Simulation summary

Crystal  System  Functional  Remark  Result
RuO$_{4}$ on NH$_{2}$/NH-covered amorphous Si$_{3}$N$_{4}$ (4.3 and 4.3 per nm², respectively)  coverage 0.86 per nm², intact  rev-vdW-DF2//r2SCAN+rVV10  not checked against measurements; one small patch, and a learned potential made the glass; the surface is metastable, as it has a lower form; a bond of the surface opens  ΔE$_{ads}$ (negative means binding) -0.76 eV
N2O adsorbed on hydroxylated α-Al2O3(0001), with 15.3 bridging OH per nm²  coverage 0.73 per nm², intact  HSE06-D3//r2SCAN+rVV10  not checked against measurements  ΔE$_{ads}$ (negative means binding) -0.34 eV
atomic F on the bare (001) surface of monoclinic HfO$_{2}$  coverage 0.95 per nm²  RPBE-D3//r2SCAN+rVV10  not checked against measurements; the surface is metastable, as it has a lower form; a bond of the surface opens  ΔE$_{ads}$ (negative means binding) -3.27 eV; energy of adsorption from half an isolated F$_{2}$ molecule -2.29 eV
CO adsorbed on the (110) facet of tetragonal-phase MoSi$_{2}$ terminated by molybdenum and silicon  -  optB88-vdW//rev-vdW-DF2  the same calculation in rev-vdW-DF2 missed its lab check  binding energy to the surface (negative if bound) -1.99 eV; formation energy relative to CH$_{4}$(g), H$_{2}$O(g) and H$_{2}$(g) 0.64 eV
HCl adsorbed on graphite(0001)  coverage 0.77 per nm², intact  RPBE-D3//r2SCAN+rVV10  not checked against measurements  ΔE$_{ads}$ (negative means binding) -0.19 eV
Sn(NEtMe)4 adsorbed on bare Cu(111)  coverage 0.67 per nm², intact  rev-vdW-DF2  the same calculation in r2SCAN+rVV10 missed its lab check; partly dissociated, with a bond stretched by over 18%; at best metastable, as a reacted form is lower in r2SCAN+rVV10  ΔE$_{ads}$ (negative means binding) -1.75 eV
Ta(NMe2)5 adsorbed on bare C54-TiSi2(001)  coverage 0.64 per nm², intact  optB88-vdW  not checked against measurements; the thin slab distorts; the surface is metastable, as it has a lower form; at best metastable, as a reacted form is lower in r2SCAN+rVV10  ΔE$_{ads}$ (negative means binding) -1.64 eV
TiF$_{3}$ adsorbed on the Al-terminated (110) surface of γ-TiAl  -  optB88-vdW//rev-vdW-DF2  the same calculation in rev-vdW-DF2 missed its lab check  binding energy to the surface (negative if bound) -2.74 eV; reaction energy of formation from solid titanium, gaseous HF and gaseous H$_{2}$ -6.20 eV
BF$_{3}$ on hydroxylated monoclinic ZrO$_{2}$(-111) with 4.5 bridging OH per nm²  coverage 0.75 per nm², intact  rev-vdW-DF2//r2SCAN+rVV10  not checked against measurements; a bond of the surface opens  ΔE$_{ads}$ (negative means binding) -1.90 eV
Al(CH$_{3}$)ClI adsorbed on the Al-terminated Al$_{3}$Ti(110) surface  -  RPBE//rev-vdW-DF2  the same calculation in rev-vdW-DF2 missed its lab check; some starts fell apart, so it may be short-lived  binding energy to the surface (negative if bound) -0.99 eV; E$_{form}$ (ref. Al(s), CH$_{4}$(g), HCl(g), HI(g), H$_{2}$(g)) -2.32 eV
EtI adsorbed on amorphous Si2N2O with 1.7 NH2, 3.4 OH and 3.4 NH per nm²  coverage 0.85 per nm², intact  ωB97M-V//r2SCAN+rVV10  not checked against measurements; one small patch, and a learned potential made the glass; the surface is metastable, as it has a lower form  ΔE$_{ads}$ (negative means binding) -0.56 eV
HCHO on the bare RuAl(110) surface  coverage 1.00 per nm², intact  vdW-DF2  the same calculation in r2SCAN+rVV10 missed its lab check  ΔE$_{ads}$ (negative means binding) -0.93 eV
BH$_{2}$OC(CF$_{3}$)(CHC(CF$_{3}$)(O))* on Rh(211)  -  optB88-vdW//rev-vdW-DF2  the same calculation in rev-vdW-DF2 missed its lab check  binding energy to the surface (negative if bound) -2.80 eV; formation energy relative to BH$_{3}$(g), H$_{2}$O(g), CH$_{4}$(g), HF(g) and H$_{2}$(g) 5.17 eV
NF$_{3}$/hydroxylated anatase TiO$_{2}$(001), terminal OH density 4.7 nm⁻²  coverage 0.78 per nm², intact  HSE06-D3//r2SCAN+rVV10  not checked against measurements; the real surface's reconstruction is left out; at best metastable, as a reacted form is lower in r2SCAN+rVV10  ΔE$_{ads}$ (negative means binding) -0.19 eV
HBr/Si(100)-(2×1) with NH$_{2}$ and H on opposite ends of each dimer and every NH$_{2}$ on the same side of the row  coverage 0.85 per nm², intact  r2SCAN+rVV10  not checked against measurements; at best metastable, as a reacted form is lower in r2SCAN+rVV10  ΔE$_{ads}$ (negative means binding) -0.27 eV
O$_{3}$ on the dehydroxylated, siloxane-bridged α-quartz SiO$_{2}$(0001) surface  coverage 0.70 per nm², intact  ωB97M-V//r2SCAN+rVV10  not checked against measurements  ΔE$_{ads}$ (negative means binding) -0.22 eV
CH$_{3}$CCH* on Al/Co-terminated CoAl(110)  -  rev-vdW-DF2  this method missed its lab check  binding energy to the surface (negative if bound) -2.92 eV; formation energy (reference species: CH$_{4}$(g), H$_{2}$(g)) 1.91 eV
Mo(N(CH3)2)4 adsorbed on Mo(110) precovered with 11.4 O per nm²  1.75 nm² cell  rev-vdW-DF2  this method missed its lab check on clean surfaces; includes a transfer of charge that depends on the cell, and is probably overstated; an adsorbed state may be short-lived; it may split as it lands; the layer has a lower arrangement that the search missed  binding energy to the surface (negative if bound) -2.20 eV
CH$_{3}$CCH adsorbed on Al-terminated theta-CuAl$_{2}$(001)  -  rev-vdW-DF2  this method missed its lab check  binding energy to the surface (negative if bound) -2.21 eV; formation energy (reference species: CH$_{4}$(g), H$_{2}$(g)) 2.62 eV
acetylacetone (enol) adsorbed on bare Ge(100), with buckled dimers (p(2×2))  coverage 0.78 per nm², intact  ωB97M-V//r2SCAN+rVV10  the same calculation in r2SCAN+rVV10 missed its lab check  ΔE$_{ads}$ (negative means binding) -1.51 eV
acetone adsorbed on bare Cu2O(111)  coverage 0.81 per nm², intact  r2SCAN+rVV10  -  ΔE$_{ads}$ (negative means binding) -1.31 eV
SiH$_{2}$ on H-covered Ru(0001) (θ_H = 1 ML, fcc hollows)  coverage 0.99 per nm², intact  vdW-DF2  not checked against measurements; a bond of the surface opens  ΔE$_{ads}$ (negative means binding) -2.36 eV
GeCl$_{4}$ on 2×1-reconstructed Si$_{0.5}$Ge$_{0.5}$(100) with both atoms of each dimer capped by one H  coverage 0.82 per nm², intact  r2SCAN+rVV10  not checked against measurements; one random arrangement of the alloy; at best metastable, as a reacted form is lower in r2SCAN+rVV10  ΔE$_{ads}$ (negative means binding) -0.35 eV
SiF$_{3}$CH$_{3}$/W(110) adsorption system  -  optB88-vdW//rev-vdW-DF2  the same calculation in rev-vdW-DF2 missed its lab check  binding energy to the surface (negative if bound) -0.39 eV; energy of formation from CH$_{4}$(g), SiH$_{4}$(g), HF(g) and H$_{2}$(g) -4.41 eV